Simulation summary

Compound  Space group  System  Theory  Remark  Result
hexafluorobutadiene adsorbed on bare β-Ga2O3(010)  -  coverage 0.73 per nm², intact  ωB97M-V//r²SCAN+rVV10  not checked against measurements; the surface is metastable, as it has a lower form; at best metastable, as a reacted form is lower in r2SCAN+rVV10; a bond of the surface opens  adsorption energy (negative if bound) -3.11 eV
non-crystalline InGaZnO4 formed by cooling at 270 kelvin per picosecond  -  Zn atom (bonded to 4 O; 2.00 Å from the defect) at an O vacancy (charge +2; the missing O was bonded to 2 In and 1 Zn; nearest metals Zn at 2.0 Å, In at 2.5 Å, In at 2.6 Å, Zn at 2.8 Å and Zn at 3.0 Å)  HSE06 on r²SCAN geometries  such values missed their lab check; a learned potential made the glass; includes a lasting rearrangement of the glass  ⁶⁷Zn quadrupolar coupling constant C_Q 12.7 MHz
gas-phase dissociative ionization e⁻ + CuCp(thf) → CuCp⁺ + THF + 2 e⁻  -  thf: tetrahydrofuran  ωB97M-V//ωB97X-D3(BJ)  not checked against measurements  0 K thermochemical threshold energy 8.56 eV
gas-phase dissociative electron attachment e⁻ + Zr(NH2)(NMe2) → Zr(NMe2)⁻ + NH2  -  -  ωB97M-V//ωB97X-D3(BJ)  not checked against measurements; a ground state's spin is unsure; spin-contaminated  0 K thermochemical threshold energy 3.83 eV
bixbyite In2O3  Ia-3  F on O's site next to N on O's site, charge +1, spin 1/2, about C1 symmetry, nucleus: In with 1 N at 2.11 Å, 4 O at 2.16 to 2.19 Å and 1 F at 2.28 Å, 2.11 Å from the atom with the most spin  PBEsol on HSE06 geometries  the isotropic part lacks core polarization  Fermi contact hyperfine parameter a of ¹¹⁵In -228 MHz; axial hyperfine parameter b for indium-115 (with A∥ = a + 2b) -2.48 MHz
Si(100)-(2×1), with one H on each dimer atom  -  O atom (in C5H9O2; bonded to H and C; donating an H bond to O) of reacted acetylacetone (enol) (turned into C5H9O2 (with H from the slab, on Si)), coverage 0.85 per nm²  r²SCAN ΔSCF on r²SCAN+rVV10 geometries  not checked against measurements; other products may be lower  core-level O 1s binding-energy shift (relative to O bonded to H and C in gaseous Hacac) -1.33 eV; initial-state part of the O 1s shift (relative to O bonded to H and C in gaseous Hacac) -0.26 eV; final-state (screening) part of the O 1s shift (relative to O bonded to H and C in gaseous Hacac) -1.07 eV
the reaction SiH3* → SiH2* + H* on Si-terminated PtSi(011) (axes b < a < c)  -  -  RPBE//rev-vdW-DF2  not checked against measurements  ΔE_rxn (species adsorbed separately) -0.11 eV
surface-hydroxylated m-HfO2(-111) (2.3 OH_t and 2.3 OH_br per nm²)  -  O atom (in Br2HHfO; bonded to H and Hf) of the adsorbed product of the step O-HfBr3* + H2O → O-HfBr2(OH)* + HBr (earlier: HfBr4 binds at O-H and loses Br as HBr), adsorbed at an areal density of 0.76/nm²  PBEsol ΔSCF on r²SCAN+rVV10 geometries  its lab check passed, but had no case like this; the product may have lower forms  O 1s core-electron binding energy (CEBE) from the adsorbate-free substrate's vacuum level on a scale anchored to one measured line 536.64 eV; oxygen 1s core-electron binding energy shift (ΔCEBE) from the same level in the substrate 1.30 eV
gaseous GeMe3(SiMe3)  -  name: trimethyl(trimethylsilyl)germane  ωB97M-V//ωB97X-D3(BJ)  -  Ge 4p AO contribution to the ionized MO (vertical ionization) 30 %; Si 3p AO contribution to the ionized MO (vertical ionization) 27 %; C 2p AO contribution to the ionized MO (vertical ionization) 24 %; H 1s AO contribution to the ionized MO (vertical ionization) 11 %; root-mean-square (RMS) radius of the orbital from which the electron is removed in vertical ionization 2.1 Å
bare tungsten(110)  -  reaction Mo(cht)(CO)3 → C10H7MoO3* + H* (by C-H scission; Mo(cht)(CO)3 = tricarbonyl(cycloheptatriene)molybdenum), A = 1.13 nm² per cell  RPBE//r²SCAN+rVV10  not checked against measurements  reaction energy from the separated reactants to the adsorbed products, with the surface annealed -3.22 eV
antiparallel bilayer of InSe midway between AbbA BaaB and AbbA CbbC stacking  -  sites labeled bottom to top, uppercase for anions and lowercase for cations  HSE06-D3(BJ) on r²SCAN+rVV10 geometries  not checked against measurements; sensitive to the layer spacing, which this method didn't relax  energy relative to AbbA BaaB stacking 23.46 meV per unit cell
SiCl4/GaP(110), clean surface  -  adsorbed as the whole molecule, 0.80 per square nanometre  r²SCAN+rVV10  at best metastable, as a reacted form is lower in r2SCAN+rVV10  total Bader charge summed over the adsorbate atoms, net of nuclear charge -0.01 e; adsorption-induced vacuum level shift -0.39 eV
adsorbed SiF2 on hydroxylated alpha-Al2O3(0001), 15.3 bridging OH/nm²  -  adsorbed as the whole molecule, 0.73 per square nanometre  r²SCAN+rVV10  -  total Bader charge summed over the adsorbate atoms, net of nuclear charge 0.03 e; adsorption-induced vacuum level shift 0.85 eV
wurtzite AlN:Hf with 6.25% cation-site substitution and 2.08% of cation sites vacant for charge compensation  -  (0001) film, -2% biaxial strain, one Al44Hf3N48 SQS, single-domain  GGA-PBEsol  the same calculation in r2SCAN+rVV10 missed its lab check  d33,f (clamped film, out-of-plane) 3.80 pm/V
Nb6Zn7  R-3m  relaxed using the r2SCAN functional  HSE06 + Boltzmann transport with a constant mean free path  not checked against measurements  transverse ordinary magnetoresistance Δρ/ρ0 (three-axis mean, B × mean free path = 100 T·nm) 4.5 %; transverse ordinary magnetoresistance Δρ/ρ0 (three-axis mean, B × mean free path = 1000 T·nm) 120 %; orbital Δρ/ρ (B ∥ I, three-axis average, Bℓ = 100 T nm) 2.0 %; orbital Δρ/ρ (B ∥ I, three-axis average, Bℓ = 1000 T nm) 30 %
a free-standing (001) film of 6 cation layers cut from polar orthorhombic (Pca21) HfO2  -  polar axis c, 1×2 cell, with 2 × (OH⁻ added on the positive face and H⁺ added on the negative face), doped with 1 Al for Hf and 1 interstitial H per 52 Å² cell, dopants in the outermost cation layer at the polarization's negative face  PBEsol on r²SCAN+rVV10 geometries  the same calculation in r2SCAN+rVV10 missed its lab check  Al segregation energy with respect to the middle of the slab (negative values favor segregation) -1.447 eV per Al